First-principles data

When C3H4Cl2N4O4 in Cc is calculated with r2SCAN+rVV10, the electron density of states mass is 9.7 m_e, the effective density of conduction states at 300 K is 7.6e+20 per cm³, the distance to the next conduction band is 0.00 eV, the hole mass is 28 m_e, the hole density of states mass is 17 m_e and the effective density of valence states at 300 K is 1.8e+21 per cm³. We ran DFT-r2SCAN on CuRuO3 in Im-3 (remark: metallic, and in good metals electrons carry most of the heat) and found that its bulk over shear modulus is 2.68, its longitudinal sound speed is 7.18 km/s, its transverse sound speed is 3.58 km/s, its mean sound speed is 4.02 km/s, its Debye temperature is 555 K and its minimum lattice thermal conductivity is 1.7 W/(m K). When iron indium selenide in I-42m is calculated with r2SCAN+rVV10 shifted to the HSE06 gap, the refractive index at 589 nm (across c) is 2.72 and the refractive index at 589 nm (along c) is 2.79. We ran DFT-HSE06 on La2CuFeO6 in R-3 and found that its theoretical least direct gap is 1.85 eV. When ZrIrIn5 in P4/mmm is calculated with DFT-r2SCAN, the mean Bader charge (Zr) is 1.22 e, the mean Bader charge (Ir) is -1.34 e and the mean Bader charge (In) is 0.02 e. We ran DFT-r2SCAN on Ti2CuAl in P4/mmm and found that its volume is 15.1 Å³ per atom. When olivine-type LiNiAsO4 is calculated with DFT-HSE06, the theoretical band gap is 4.96 eV. When LiVOsSi in F-43m is calculated with DFT-r2SCAN, the nearest neighbours (Li–Si) is 2.53 Å, the nearest neighbours (Li–V) is 2.53 Å and the nearest neighbours (V–Os) is 2.53 Å. We ran DFT-r2SCAN on lead hexathiohypodiphosphate in P2_1/c and found that its shear modulus is 15.7 GPa, its Young's modulus is 40.7 GPa, its Poisson ratio is 0.30, its density is 4.65 g/cm³, its hydrostatic bulk modulus is 33.3 GPa and its universal anisotropy index is 0.58. In experiments on it, the density is 4.66 g/cm³ (monoclinic). We ran DFT-r2SCAN on Ni5AlP in P4/mmm and found that its permittivity at 633 nm (ε1) is -9.1 and its permittivity at 633 nm (ε2) is 20. We ran DFT-HSE06 on Rb2CuCoF6 in Cmmm and found that its theoretical least direct gap is 3.14 eV. When AcAlV2O8 in P-3m1 is calculated with DFT-r2SCAN, the theoretical least direct gap with spin-orbit coupling is 3.65 eV.